Within transition-state theory on r²SCAN+rVV10, the reaction Si-O + HCl → Si-Cl + H-O of one molecule with one Si-O bond in P-doped silica glass (PSG, atomic P/Si = 1/8, Si$_{32}$P$_4$O$_{74}$ supercell) (at one Si–O–Si linkage of 137°, 1.63 Å breaking bond selected for a low-energy final state, target Si bonded to 4 O, leaving O to 2 Si) (remark: not checked against measurements; the glass is a bond-switching model; rough, as the saddle's unstable mode wasn't resolved; no tunnelling or back reaction) is found to have a log10 of the reaction rate per bond in s⁻¹ at 400 °C, in equilibrium with the gas at 1 bar of -12.1 and a log10 of the reaction rate per bond in s⁻¹ at 900 °C, in equilibrium with the gas at 1 bar of -4.7. the reaction MoO2F2* + AlH2* → AlH2F* + MoO2F* on Mo(110) was studied in RPBE//rev-vdW-DF2 (remark: this method puts whole depositions too far uphill), where its reaction energy with each species adsorbed separately equals -1.13 eV. Within r²SCAN+rVV10, antipolar orthorhombic (Pbca) ZrO$_2$ doped with 6.25 cat.% Ge (-3% biaxial strain relative to the polar phase's (001) plane, lowest-energy orientation for this phase, one Zr$_{30}$Ge$_2$O$_{64}$ SQS cell) is found to have a cell volume per cation of 33.04 Å³ and a half the trace of the in-plane stress tensor (tensile positive) of -2.1 GPa. An O atom (bonded to 1 In and 2 Ga; 3.75 Å from the defect) at an O vacancy holding two H (charge +2; as one H on metal and a hydroxyl; the missing O was bonded to 3 In; nearest metals In at 1.9 Å, In at 2.1 Å, In at 2.3 Å, In at 3.1 Å and Ga at 3.3 Å) in amorphous In-Ga-Zn-O (In:Ga:Zn = 2:1:1) was studied in r2SCAN meta-GGA (remark: such values missed their lab check; a learned potential made the glass), where its C_Q(¹⁷O) equals 5.67 MHz and its EFG tensor asymmetry equals 0.80. Within r²SCAN+rVV10, an SnS-type monolayer of GeSe (at +4% biaxial strain, uniform polarization reversal at fixed lattice) (remark: not checked against measurements) is found to have a barrier to polarisation reversal of 471.76 meV per 4-atom cell. A Zn atom (bonded to 4 O; 3.55 Å from the defect) at an O vacancy (charge +2; the missing O was bonded to 3 In and 1 Ga; nearest metals In at 2.2 Å, Ga at 2.2 Å, In at 2.4 Å, In at 2.9 Å and Zn at 3.5 Å) in amorphous InGaZnO$_4$ was studied in r2SCAN meta-GGA (remark: not checked against measurements; a learned potential made the glass; without the cell's charged background, about 0.2 eV higher per unit of positive charge; with the core hole its sign may differ), where its Zn 1s BE shift (initial state only) vs. mean Zn BE of the defect-free film equals 0.41 eV and its defect-induced initial-state shift in the Zn 1s binding energy of the same atom equals 0.19 eV. Within HSE06 hybrid DFT, a near-interfacial (V_O + H) defect in the a-Al$_2$O$_3$/bixbyite In$_2$O$_3$(001) heterostructure (in bixbyite In$_2$O$_3$, 7.3 Å from interface 1) (remark: one site in one model; the passivant doesn't stay bonded at the defect) is found to have a net spin polarization N↑ − N↓ in charge state +2 of 1 μ_B, a shortest bond distance from the H atom, to a neighbouring O, charge state +2 of 0.987 Å, an atomic charge of H in the intrinsic atomic orbital basis, charge state +2 of 0.37 e and a peak single-atom spin from Hirshfeld population analysis, on In, in the +2 charge state of 0.28 μ_B. Within RPBE, MoSi$_2$ (No. 139) (C11b, tension ∥ [100] plus a constant hydrostatic stress σ$_h$ = 2 GPa (tensile), other σ$_{ij}$ relaxed, σ and ε referenced to the state under σ$_h$ alone) (remark: not checked against measurements; in r2SCAN an instability sets in before the peak) is found to have an ideal strength in tension (first peak of the true stress vs. strain curve) of 33.2 GPa and an ε$_{eng}$ at peak tensile stress of 15 %. SiCl$_3$F adsorbed on the Si-terminated CoSi$_2$(111) surface was studied in r²SCAN+rVV10//rev-vdW-DF2 (remark: the same calculation in rev-vdW-DF2 missed its lab check), where its adsorption energy E$_{ads}$ (negative = bound) equals -0.40 eV and its E$_{form}$ using HF, SiH$_4$, HCl and H$_2$ gases as references equals -4.27 eV. Within r²SCAN+rVV10//rev-vdW-DF2, the reaction AlHBr2* → AlHBr* + Br* on Al-terminated Al3Ta(110) (remark: the same calculation in rev-vdW-DF2 missed its lab check) is found to have a forward barrier E$_a$,fwd, referenced to the adsorbed reactant of 0.74 eV and an apparent activation energy relative to the gas-phase reactant of -1.81 eV. A self-supporting film (orientation (100), thickness 1.85 nm) of Ag (No. 225) (9 atomic layers thick, [011] transport direction, T = 300 K) was studied in PBEsol + non-self-consistent spin-orbit coupling on rescaled r²SCAN geometries (remark: not checked against measurements), where its width-normalized ballistic conductance at ΔE$_F$ = -0.2 eV equals 20.7 G₀/nm, its width-normalized ballistic conductance at ΔE$_F$ = -0.1 eV equals 20.6 G₀/nm, its width-normalized ballistic conductance at ΔE$_F$ = +0.1 eV equals 21.6 G₀/nm and its width-normalized ballistic conductance at ΔE$_F$ = +0.2 eV equals 22.4 G₀/nm. the metathesis reaction WCl$_6$ + SiH$_2$Cl$_2$ → WHCl$_5$ + SiHCl$_3$ in the gas phase was studied in transition-state theory with Eckart tunneling on r²SCAN-D4//ωB97X-D3(BJ) (remark: not checked against measurements), where its log₁₀ of the second-order rate constant (cm³ molecule⁻¹ s⁻¹) in the infinite-pressure limit at 100 °C equals -29.9, its log₁₀ of the second-order rate constant (cm³ molecule⁻¹ s⁻¹) in the infinite-pressure limit at 200 °C equals -26.7, its log₁₀ of the second-order rate constant (cm³ molecule⁻¹ s⁻¹) in the infinite-pressure limit at 300 °C equals -24.6 and its log₁₀ of the second-order rate constant (cm³ molecule⁻¹ s⁻¹) in the infinite-pressure limit at 400 °C equals -23.1.